monoclinic HfWMo2N4 [P2/m, #10] / SevenNet-l3i5 (machine-learned potential) / arithmetic mean of the Voigt and Reuss shear moduli: 115.0 GPa / E_Hill: 306.3 GPa / Poisson's ratio ν_H in the Hill approximation: 0.332 / longitudinal sound speed in the polycrystalline material: 6.162 km s⁻¹ / transverse wave speed c_T in a polycrystalline solid: 3.093 km s⁻¹ / Debye characteristic temperature from elastic data: 471.1 K